Computed values

ωB97M-V/SMD//B3LYP-D4 run on first transition state in the aqueous oxidation of the Si-Si bond of SiH(SiH3)2-SiH3 (a cluster model of silicon) by H2O2 with NH3, 3 further explicit waters, etchant at 1 mol/L, its parts already together, multistep oxidation; at this point: Si-O forms finished: Wiberg bond index of the Si–Si bond to the leaving group = 0.97, q_IAO(central Si) = -0.01 e, net atomic charge of the leaving Si from IAO population analysis = 0.46 e
HSE06 on r2SCAN geometries (VASP) run on SiC (P63mc), Si on C's site at the single Shockley stacking fault (3,1) on (0001), 4H polytype, Zhdanov numbers counted towards the Si face, charge 0, relative to its cubic site in the bulk (remark: not checked against measurements) finished: relative energy of the site with local cubic stacking 0.9 Å from the fault midplane on the cation-face side = 0.007 eV, relative defect energy ΔE at a cubic (k) site 1.6 Å from the fault mid-plane towards the anion-polar face = 0.020 eV
r2SCAN on r2SCAN+rVV10 geometries run on p(2×2) asymmetric-dimer phase of clean Si0.5Ge0.5(100), O atom (bonded to H and C) of intact adsorbed acetic acid, coverage 0.82 per nm² (remark: one random arrangement of the alloy) finished: Bader charge on O in the ground state = -1.21 e
DFT-PBEsol run on lithium germanide (LiGe) (No. 141), r2SCAN structure finished: Fermi velocity averaged over the Fermi surface = 8.54 ×10⁵ m/s
ωB97M-V without VV10//ωB97X-D3(BJ) run on gaseous Mo(CO)4(NMe3), name: tetracarbonyl(trimethylamine)molybdenum (remark: not checked against measurements) finished: α_iso (static, electronic) = 22.8 Å^3
RPBE//rev-vdW-DF2 run on MoHF5* + H* -> MoF5* + H2* on Mo (110) (remark: this method puts whole depositions too far uphill) finished: energy change of the surface reaction, each species adsorbed on its own = 0.06 eV
r2SCAN+rVV10//rev-vdW-DF2 run on TiHNCl* dissociation into TiHCl* and N* on the N/Ti-terminated TiN(100) surface (remark: the same calculation in rev-vdW-DF2 missed its lab check) finished: activation energy from the adsorbed reactant = 3.11 eV
HSE06-D3(BJ)//r2SCAN+rVV10 run on dried a-SiO2 substrate with strained Si exposed at the surface and free OH at 1.4 groups/nm², reaction MoCl5 → MoCl4* + Cl* at a full inhibitor layer of (dimethylamino)trimethylsilane (bound by SiMe3(NMe2) → SiC3H9* + C2H6N*; 0.7 per nm²), 1.45 nm² cell (remark: not checked against measurements; one patch of a glass that a learned potential made; the slab has a lower form) finished: apparent activation energy relative to the separated reactants = 0.07 eV, activation energy from the adsorbed state = 1.06 eV, reaction energy to the adsorbed products, relative to the separated reactants = -1.55 eV
PBEsol ΔSCF on r2SCAN+rVV10 geometries run on bare Rh(111), C atom (in C4H9S; bonded to 3 H and C) of reacted BuSH (split into C4H9S (on Rh) and H (on Rh)), coverage 1.01 per nm² (remark: not checked against measurements; other products may be lower) finished: core-level C 1s binding-energy shift (relative to C bonded to 3 H and C in gaseous BuSH, after adding the adsorbate-free surface's work function) = -1.04 eV
HSE06 ΔSCF on r2SCAN geometries run on amorphous gallium zinc oxide with an atomic Ga:Zn ratio of 1:5, Zn atom (with a share of the trapped electrons; neighbours O at 1.93 and 1.98 Å; nearest metal Zn at 2.53 Å; 1.45 Å from the defect) at an O vacancy (charge 0; the missing O was bonded to 4 Zn; nearest metals Zn at 1.5 Å, Zn at 1.7 Å, Zn at 2.0 Å, Zn at 2.1 Å and Zn at 2.8 Å) (remark: not checked against measurements; a learned potential made the glass) finished: Zn 2p core-level shift (CLS) from the mean Zn binding energy in the pristine film = 0.63 eV
ωB97M-V with measured sublimation enthalpies run on reaction RuCp2(g) + CH3OH(g) → Ru(s) + 2 CpH(g) + HCHO(g) (remark: this method missed its lab check) finished: ΔH(298 K) of reaction = 1.12 eV
r2SCAN + SOC run on B20 RhGe (P213), r2SCAN structure finished: ρ₀λ product (constant mean free path approximation) = 63.2 ×10⁻¹⁶ Ω m²
DFT (r2SCAN) run on amorphous mixed oxide of indium, gallium and zinc in the atomic proportions 1:3:6, 12 O atoms (those within 4 Å of the defect) at an O vacancy (charge +2; the missing O was bonded to 1 Ga and 3 Zn; nearest metals Ga at 2.1 Å, Zn at 2.4 Å, Zn at 2.4 Å, Zn at 2.6 Å and Zn at 2.9 Å) (remark: not checked against measurements; a learned potential made the glass; includes a lasting rearrangement of the glass; without the cell's charged background, about 0.2 eV higher per unit of positive charge) finished: mean O 1s binding energy shift in the initial-state approximation, relative to the same atoms without the defect = 0.29 eV
rev-vdW-DF2 run on Ta(HN(CH3)2)(NH) adsorbed on N-terminated ε-TaN(10-11) finished: minimum adsorbate–surface Ta–N distance = 2.10 Å, shortest bond from adsorbate Ta to surface Ta = 2.68 Å, minimum adsorbate–surface N–Ta distance = 2.17 Å, d_max(Ta-N) within the adsorbate = 2.26 Å, intra-adsorbate C–N bond length = 1.48 Å
DFT (r2SCAN) run on wurtzite Al0.83Sc0.17N doped with 2.08% La on the cation sites, stress-free, one quasi-random Al39Sc8LaN48 cell, uniform polarization reversal through the layered hexagonal structure (remark: the same calculation in r2SCAN+rVV10 missed its lab check; real films switch at far lower fields) finished: forward-switching intrinsic E_c, from the steepest gradient of the energy–polarization path = 23.0 MV/cm, E_c (intrinsic, max. path slope, backward) = 23.6 MV/cm
r2SCAN+rVV10 run on boron-doped amorphous silica (4 B per 15 Si, Si30B8O72 supercell), reaction Si-O + H2O → Si-OH + H-O of one molecule with one Si-O bond, at one 1.62 Å bond picked as typical, with the attacked Si bonded to 4 O, and the leaving O to 2 Si at an angle of 136° to the bond, in the product (remark: the glass is a bond-switching model) finished: Bader charge on the attacked Si atom = 3.27 e, q_Bader(leaving O) = -1.46 e, AIM charge on the oxygen atom from the reactant molecule = -1.45 e, Bader charge of the transferred hydrogen = 0.65 e